DFT results

| Crystal | Symmetry | Case | Functional | Remark | Result |
|---|---|---|---|---|---|
| Mg₃ZnSeTe₃ | Cm | +0.75% (100) biaxial strain | r²SCAN | - | volume per atom 30.9 Å^3/atom |
| L12 CoPt₃ | - | -3% (001) biaxial strain | DFT-LDA | - | calculated energy band gap 0.00 eV |
| HfRuNiAl | F-43m | - | optB86b-vdW | - | lowest Γ-point phonon frequency excluding acoustic modes (imaginary reported as negative) 179.9 cm^-1 |
| SrSnH₆ | Fm3̄m | - | r²SCAN | - | mh* (harmonic average over directions) 0.970 mₑ |
| WCu₂Ag | P4/mmm | - | HSE | without LO-TO splitting | highest phonon wavenumber at q = 0 (without LO–TO splitting) 211 cm^-1 |
| Ta₃AlC₂ MAX phase | - | at p = 8 GPa | DFT-LDA | - | calculated energy band gap 0.00 eV |
| Pb₃SnSSe₃ | Cm | - | r²SCAN | without LO-TO splitting | highest phonon wavenumber at q = 0 (without LO–TO splitting) 184 cm^-1 |
| AuCuF₆ | R3̄ | - | SG4 | doubtful: the gap is so narrow that the bands may be crossed or inverted | calculated minimum direct band gap 0.345 eV |
| ZnGa2SnN4 | Pmm2 | - | HSE | - | calculated energy band gap 1.11 eV |
| Ba2CaTe3 | P-3m1 | - | r²SCAN | - | electron band mass 0.38 mₑ |
| rutile RuO₂ | - | +3% biaxial strain in (110), no Poisson relaxation | r²SCAN | - | lowest Γ-point phonon frequency excluding acoustic modes (imaginary reported as negative) 173.7 cm^-1 |
| InAl₂NAs₂ | Imm2 | -1.5% (100) biaxial strain | HSE | - | volume per atom 19.2 Å^3/atom |